We ran r2SCAN+U on YMnCrO5 (P21/c) and found that its mean Bader basin volume (Y) is 12.0 Å³, its mean Bader basin volume (Mn) is 8.7 Å³, its mean Bader basin volume (Cr) is 6.8 Å³ and its mean Bader basin volume (O) is 12.1 Å³.
We ran r2SCAN on F$_{6}$Fr$_{2}$HgRb (Fm$\bar{3}$m) and found that its net moment is 0.10 μB/atom.
We ran r2SCAN on BaEuLiO$_{3}$ (Cmcm) and found that its other spins edge below the valence band top is 1.17 eV and its other spins edge above the conduction band bottom is 2.33 eV.
When Hf$_{2}$Ni$_{3}$Si$_{4}$ (Cmce) is calculated with r2SCAN, the mean Bader charge (Hf) is 1.55 e, the mean Bader charge (Ni) is -0.73 e and the mean Bader charge (Si) is -0.22 e.
When beta-O$_{9}$P$_{2}$Zr$_{2}$ is calculated with r2SCAN, the elastic constant (C44) is 57.2 GPa, the elastic constant (C55) is 57.5 GPa and the elastic constant (C66) is 41.4 GPa.
We ran r2SCAN+U on O$_{24}$TiV$_{15}$ (P1) and found that its mean Bader charge (Ti) is 2.33 e, its mean Bader charge (V) is 1.92 e and its mean Bader charge (O) is -1.30 e.
We ran r2SCAN on CaRh2GaGe (I4mm) and found that its field gradient Vzz (Ca) is -2.79 ×10²¹ V/m², its field gradient's asymmetry (Ca) is 0.00, its quadrupole coupling size (Ca) is 2.75 MHz, its highest NQR line (Ca) is 0.589 MHz, its field gradient Vzz (Rh) is 2.62 ×10²¹ V/m² and its field gradient's asymmetry (Rh) is 0.45.
When Co3IrSe8 (C2/m) is calculated with r2SCAN+rVV10, the mean Bader basin volume (Co) is 10.3 Å³, the mean Bader basin volume (Ir) is 16.8 Å³ and the mean Bader basin volume (Se) is 21.5 Å³.
We ran r2SCAN on Cr$_{2}$Na$_{2}$Se$_{6}$Sn (C2/m) and found that its energy of formation is -0.93 eV/atom.
When LaPdCu (P-6m2) is calculated with r2SCAN, the electrons per atom (filled shells, La 5d) is 2.1, the band centre from the Fermi level (filled shells, La 5d) is -2.53 eV, the electrons per atom (filled shells, La 4f) is 0.2, the band centre from the Fermi level (filled shells, La 4f) is -2.30 eV, the electrons per atom (filled shells, Pd 4d) is 9.3 and the band centre from the Fermi level (filled shells, Pd 4d) is -3.26 eV.
When Ga$_{2}$Rh$_{3}$Ti (Cmmm) is calculated with r2SCAN, the states at the Fermi level is 0.42 per eV per atom.
We ran r2SCAN on cubic Laves phase Al$_{2}$Tb and found that its reflectance (450 nm) is 56 %, its reflectance (550 nm) is 64 %, its reflectance (633 nm) is 62 % and its reflectance (650 nm) is 60 %.
We ran r2SCAN on Co$_{5}$GeY$_{12}$ (Immm) and found that its calculated band gap is 0.00 eV.
When AgCl$_{8}$Cu$_{2}$Pu (P$\bar{1}$) is calculated with r2SCAN+rVV10, the calculated band gap is 0.29 eV.
We ran r2SCAN+rVV10 on Ag$_{2}$Cl$_{8}$RbTa (P$\bar{1}$) and found that its field gradient Vzz (Ta) is 5.76 ×10²¹ V/m², its field gradient's asymmetry (Ta) is 0.08, its quadrupole coupling size (Ta) is 441 MHz and its highest NQR line (Ta) is 94.5 MHz.
When CuPt$_{6}$Rh (C2/m) is calculated with r2SCAN, the resistivity times mean free path along worst axis is 9.01 ×10⁻¹⁶ Ω m² and the spin polarisation of current is 19 %.
We ran r2SCAN on AuLaPt (Imm2) and found that its mean Bader basin volume (La) is 20.9 Å³, its mean Bader basin volume (Pt) is 24.7 Å³ and its mean Bader basin volume (Au) is 24.5 Å³.
When Au$_{2}$PdSc$_{4}$Zn (R$\bar{3}$m) is calculated with r2SCAN, the reflectance (450 nm) is 31 %, the reflectance (550 nm) is 37 %, the reflectance (633 nm) is 48 % and the reflectance (650 nm) is 50 %.
When CdTi (P4/nmm) is calculated with r2SCAN, the mean interband ε2 from 800 to 2500 nm is 37.
We ran r2SCAN on Co$_{2}$LaNP (Cmcm) and found that its quadrupole coupling size (N) is 1.17 MHz and its highest NQR line (N) is 0.975 MHz.
When Ga$_{5}$HfMn$_{2}$ (I4/mmm) is calculated with r2SCAN, the bulk modulus is 99 GPa.
When Y2Ir3Ge (P63/mmc) is calculated with r2SCAN, the reflectance (450 nm) is 55 %, the reflectance (550 nm) is 50 %, the reflectance (633 nm) is 48 % and the reflectance (650 nm) is 49 %.
We ran r2SCAN on B$_{3}$Ir$_{3}$Ni (R$\bar{3}$) and found that its mean Bader basin volume (Ni) is 9.0 Å³, its mean Bader basin volume (Ir) is 16.3 Å³ and its mean Bader basin volume (B) is 6.3 Å³.
When BaF$_{7}$NaZr (Pnma) is calculated with r2SCAN shifted to the HSE06 gap, the onset of direct absorption at 1 per μm is 8.71 eV, the calculated onset above band gap is 0.14 eV, the onset of direct absorption at 10 per μm is 9.39 eV, the direct absorption at 589 nm is 0.00 per μm and the efficiency of an ideal solar cell 0.5 μm thick by direct absorption is 0.0 %.